Calculated properties

* TlEr₂TaW₂O₁₂ (#15): PBE0 (remark: 4f levels left out) calculated minimum direct energy gap 6.29 eV
* MgBe₅N₄ (#186): DFT-HSE06 calculated minimum direct energy gap 5.15 eV, mass density 2.90 g/cm3, E_hull (compound itself excluded from the hull) 63 meV atom⁻¹
* Mg13Cr3S16 (Im-3): DFT-HSE06 calculated minimum direct energy gap 1.69 eV
* barium hexafluorostannate (#148): DFT-HSE06 calculated minimum direct energy gap 7.85 eV
* Sr₃Pd₂O₅ (#71): DFT-HSE06 calculated minimum direct energy gap 1.56 eV, calculated Eg^SOC 1.47 eV
* NASICON sodium dizirconium tris(phosphate): DFT-HSE06 calculated minimum direct energy gap 6.21 eV, calculated Eg^SOC 6.21 eV
* CuGa2AsSe2 (I-4m2): DFT-HSE06 calculated minimum direct energy gap 0.89 eV
* InBr3 (Fddd): DFT-HSE06 calculated minimum direct energy gap 3.72 eV
* TlAgBi₂SnSe₃S₂ (#160): DFT-HSE06 calculated minimum direct energy gap 0.39 eV
* As₂Te₂Se (#12): DFT-HSE06 calculated minimum direct energy gap 1.06 eV
* LiLuMg2Cd4Te8 (P-3m1): r2SCAN+rVV10 calculated minimum direct energy gap 1.72 eV
* BeSiS₃ (#20): rev-vdW-DF2 calculated minimum direct energy gap 2.76 eV